Computed values

Rb2NaInP2 [Ibam] / DFT-HSE06 / net moment 0.0 μB per atom
MgO4SrTi [C2/m] / DFT-r2SCAN / net moment 0.0 μB per atom
SrCaI4 [I-4m2] / r2SCAN+rVV10 / net moment 0.0 μB per atom
Mn3O6Os [R3] / r2SCAN+rVV10 / net moment 1.1 μB per atom
K2ZnPb [Cmcm] / r2SCAN+rVV10 / net moment 0.0 μB per atom
FeNaSe2 [I-42d] / r2SCAN+rVV10 / net moment 0.0 μB per atom
CsCl-type MgPd [Pm-3m] / DFT-PBE / net moment 0.0 μB per atom
CsI6Ta [C2/c] / r2SCAN+rVV10 / net moment 0.0 μB per atom
CsO3ReS [Pnma] / DFT-r2SCAN / net moment 0.0 μB per atom
CuI2O2Tl4 [Ibam] / r2SCAN+rVV10 / net moment 0.0 μB per atom
FeKO6Si2 [C2] / r2SCAN+U / net moment 0.0 μB per atom
S3Sb2 [Cm] / r2SCAN+rVV10 / net moment 0.0 μB per atom